DFT results

r2SCAN predicts that AcPb3 (R-3m) has a volume of 32.4 Å³/atom. r2SCAN gives AsCdPZn (P212121, no. 19) a shear modulus of 38 GPa and a Young's modulus of 96 GPa. r2SCAN gives Pd5YZn2 (I4/mmm, no. 139) (spin-orbit: if heavy) a phonon-limited resistivity at 300 K along the best direction in r2SCAN, with any correction for spin-orbit coupling of 12.90 μΩ cm, a ratio of the highest to the lowest resistivity by direction in r2SCAN, with any correction for spin-orbit coupling of 1.24, a phonon-limited resistivity at 77 K by Ziman's formula in r2SCAN, with any correction for spin-orbit coupling of 2.65 μΩ cm, a rise of the phonon-limited resistivity with temperature at 300 K in r2SCAN, with any correction for spin-orbit coupling of 0.353 % per K, a Drude lifetime of the electrons at 300 K of 23.3 fs and a plasma energy in r2SCAN of 3.77 eV. r2SCAN gives the (211) surface plane of B2Fe5Si (I4/mcm, no. 140) a surface energy of 2.46 J/m2. r2SCAN predicts that MgTa2O6 (P42/mnm) (temperature: 300, grain: 20) has a lattice thermal conductivity along c at 300 K by the Boltzmann equation in r2SCAN of 5.63 W/(m K). r2SCAN gives strontium orthotellurate (I41/a, no. 88) (temperature: 300) a lattice thermal conductivity in its best direction at 300 K by the Boltzmann equation in r2SCAN of 0.81 W/(m K), a mean lattice thermal conductivity with one isotope of each element at 300 K by the Boltzmann equation in r2SCAN of 0.76 W/(m K), a share of the heat-carrying phonons' scattering that is by four-phonon collisions at 300 K by the Boltzmann equation in r2SCAN of 15.8 %, a free path beyond which half of the heat is carried at 300 K by the Boltzmann equation in r2SCAN of 3.1 nm, a lattice thermal conductivity along a at 300 K by the Boltzmann equation in r2SCAN of 0.81 W/(m K) and a lattice thermal conductivity along b at 300 K by the Boltzmann equation in r2SCAN of 0.81 W/(m K). r2SCAN predicts that Al2MgO10Ti3 (Amm2, no. 38) has a static permittivity of 19.2. Boltzmann equation in PET-MAD, on a structure that the potential relaxed and DFT didn't gives sodium indate (I41/amd, no. 141) (temperature: 300) a mean lattice thermal conductivity at 300 K by the Boltzmann equation in a learned potential of 9.66 W/(m K), a lattice thermal conductivity in its best direction at 300 K by the Boltzmann equation in a learned potential of 10.06 W/(m K), a lattice thermal conductivity in its worst direction at 300 K by the Boltzmann equation in a learned potential of 8.85 W/(m K), a ratio of the best direction's lattice thermal conductivity to the worst's at 300 K by the Boltzmann equation in a learned potential of 1.14, a mean lattice thermal conductivity with one isotope of each element at 300 K by the Boltzmann equation in a learned potential of 9.66 W/(m K) and a mean width of the phonons, as a share of their frequency, at 300 K by the Boltzmann equation in a learned potential of 2.84 %.